Computed values

1. the gas-phase dissociation CrCl3⁺ → CrCl2 + Cl⁺: ωB97M-V//ωB97X-D3(BJ) (remark: not checked against measurements; unsure, as CCSD(T) disagrees) dissociation energy at 0 K 5.36 eV
2. zincblende InAs in F-43m, #216, Li$_{In}$ center, chemical potentials referenced to the elemental phases: DFT-HSE06 (remark: not checked against measurements) formation energy with Fermi level in mid gap 1.45 eV, most stable charge with Fermi level in mid gap -2 e, formation energy with Fermi level at valence band top (charge -2) 1.87 eV